Relaxed structures from a DFT study of interstitial Cu at the I2 stacking fault on (0001) in CdSe (P63mc)

They can include metastable forms, forms that only their symmetry keeps from distorting, and reference structures, such as a clean host or a free molecule. Many lattices were held, and may come from another functional. Learned potentials proposed many of the starting structures, and made any amorphous part.

A periodic cell with the fault and a point defect at one site (96 Cd, 1 Cu and 96 Se atoms, charge +1), relaxed in r2SCAN:
193
Lattice="13.0401 -7.5287 0 0 15.0574 0 -2.1733 -1.2548 28.355" pbc="T T T"
Cd 8.685 -0.002 -0.002
Cd 6.512 3.761 0.022
Cd 10.855 3.764 0.001
Cd 4.339 7.524 -0.003
Cd 8.686 7.521 0.001
Se 6.506 -3.77 2.652
Se 10.852 -3.774 2.651
Se -0.015 -0.008 2.652
Se 4.335 -0.008 2.665
Se 8.678 -0.005 2.666
Se 2.16 3.76 2.664
Se 6.504 3.756 2.691
Se 10.845 3.763 2.669
Se -0.013 7.521 2.651
Se 4.334 7.519 2.666
Se 8.681 7.512 2.669
Se 2.157 11.287 2.651
Cd 10.854 -6.282 3.523
Cd 4.331 -2.521 3.52
Cd 8.681 -2.52 3.518
Cd 2.156 1.246 3.517
Cd 6.505 1.241 3.544
Cd 10.858 1.249 3.518
Cd -0.019 5.013 3.52
Cd 4.326 5.015 3.544
Cd 2.157 8.779 3.518
Cd 6.509 8.78 3.518
Cd -0.014 12.542 3.523
Cd 8.677 5.011 3.561
Se 10.855 -6.286 6.193
Se 4.33 -2.529 6.191
Se 8.68 -2.523 6.189
Se 2.154 1.244 6.19
Se 6.506 1.226 6.227
Se 10.863 1.251 6.19
Se -0.025 5.014 6.191
Se 4.314 5.021 6.226
Se 8.672 5.007 6.241
Se 2.155 8.778 6.189
Se 6.514 8.782 6.19
Se -0.017 12.544 6.194
Cd 6.483 3.743 7.005
Cd 6.507 -3.769 7.066
Cd 10.849 -3.779 7.063
Cd -0.016 -0.009 7.073
Cd 4.311 -0.026 7.056
Cd 8.707 -0.02 7.053
Cd 2.132 3.747 7.056
Cd 10.865 3.75 7.072
Cd -0.011 7.52 7.066
Cd 8.68 7.535 7.072
Cd 4.336 7.55 7.053
Cd 2.151 11.285 7.063
Se 6.515 -3.765 9.737
Se 10.856 -3.778 9.734
Se 0.001 0 9.743
Se 4.314 -0.026 9.731
Se 8.742 -0.024 9.728
Se 2.135 3.748 9.731
Se 10.875 3.761 9.742
Se -0.003 7.524 9.737
Se 8.695 7.537 9.742
Se 4.351 7.581 9.728
Se 2.157 11.29 9.734
Se 6.523 3.765 9.803
Cd 6.536 1.119 10.525
Cd 4.238 5.1 10.524
Cd 10.874 -6.278 10.627
Cd 4.333 -2.54 10.609
Cd 8.69 -2.533 10.617
Cd 2.165 1.25 10.636
Cd 10.888 1.266 10.639
Cd -0.032 5.021 10.609
Cd 8.745 5.049 10.627
Cd 2.152 8.792 10.617
Cd 6.541 8.795 10.639
Cd 0.001 12.555 10.627
Cu 5.853 3.378 12.123
Se 10.853 -6.273 13.29
Se 4.324 -2.503 13.275
Se 8.694 -2.481 13.281
Se 2.141 1.235 13.298
Se 10.89 1.248 13.296
Se 6.531 1.316 13.273
Se -0.005 4.994 13.275
Se 4.407 4.997 13.272
Se 8.702 5.023 13.293
Se 2.199 8.768 13.281
Se 6.527 8.805 13.296
Se -0.005 12.534 13.29
Cd 8.7 -4.992 14.186
Cd 2.149 -1.273 14.203
Cd 6.495 -1.311 14.182
Cd 10.88 -1.257 14.191
Cd -0.027 2.497 14.204
Cd 8.757 2.524 14.213
Cd 2.114 6.279 14.182
Cd 6.565 6.321 14.213
Cd 10.883 6.282 14.196
Cd 0.027 10.029 14.186
Cd 4.352 10.049 14.191
Cd 4.247 2.451 14.294
Se 8.704 -5.004 16.84
Se 10.888 -1.255 16.841
Se 6.532 -1.225 16.824
Se 2.206 6.268 16.824
Se 10.877 6.279 16.848
Se 0.019 10.039 16.84
Se 4.358 10.056 16.842
Se 2.179 -1.251 16.853
Se 0.007 2.511 16.853
Se 4.359 2.516 16.901
Se 8.712 2.515 16.853
Se 6.535 6.286 16.853
Cd 10.876 -3.76 17.747
Cd 6.534 -3.742 17.725
Cd 8.721 0.002 17.736
Cd 10.892 3.77 17.742
Cd 0.027 7.528 17.725
Cd 8.711 7.547 17.742
Cd 4.362 7.55 17.736
Cd 2.182 11.298 17.747
Cd 0.006 0.003 17.751
Cd 4.35 -0.013 17.759
Cd 2.164 3.773 17.759
Cd 6.552 3.782 17.751
Se 6.528 -3.752 20.381
Se 10.876 -3.759 20.4
Se 0.009 0.005 20.404
Se 4.356 0.002 20.408
Se 8.702 0.004 20.389
Se 2.179 3.772 20.408
Se 6.529 3.77 20.401
Se 10.877 3.769 20.396
Se 0.014 7.53 20.381
Se 4.354 7.535 20.39
Se 8.702 7.536 20.396
Se 2.182 11.299 20.399
Cd 8.697 -5.01 21.275
Cd 2.18 -1.251 21.291
Cd 6.533 -1.251 21.288
Cd 10.879 -1.246 21.274
Cd 0.006 2.514 21.291
Cd 4.355 2.515 21.284
Cd 8.705 2.512 21.279
Cd 2.183 6.284 21.288
Cd 6.528 6.283 21.28
Cd 10.874 6.279 21.283
Cd 0.009 10.037 21.275
Cd 4.36 10.046 21.274
Se 8.689 -5.019 23.933
Se 2.173 -1.253 23.946
Se 6.518 -1.253 23.943
Se 10.865 -1.252 23.932
Se 0 2.509 23.946
Se 4.345 2.509 23.941
Se 8.688 2.509 23.936
Se 2.173 6.272 23.943
Se 6.516 6.271 23.937
Se 10.865 6.274 23.94
Se -0.002 10.035 23.932
Se 4.347 10.036 23.932
Cd 6.517 -3.764 24.814
Cd 10.862 -3.763 24.808
Cd -0.003 -0.001 24.822
Cd 4.345 0.002 24.826
Cd 8.693 0.001 24.818
Cd 2.174 3.763 24.826
Cd 6.516 3.763 24.822
Cd 10.863 3.761 24.81
Cd -0.002 7.527 24.814
Cd 4.347 7.529 24.819
Cd 8.688 7.528 24.81
Cd 2.172 11.29 24.808
Se 6.512 -3.764 27.475
Se 10.859 -3.769 27.471
Se -0.007 -0.003 27.483
Se 4.339 0.002 27.488
Se 8.684 0 27.48
Se 2.17 3.758 27.488
Se 6.507 3.758 27.484
Se 10.855 3.759 27.472
Se -0.006 7.524 27.475
Se 4.341 7.523 27.481
Se 8.681 7.523 27.473
Se 2.164 11.291 27.471
Cd 8.685 -5.024 28.339
Cd 10.858 -1.259 28.34
Cd 10.856 6.269 28.339
Cd -0.01 10.035 28.339
Cd 4.337 10.035 28.34
Cd 2.167 -1.26 28.351
Cd -0.009 2.509 28.351
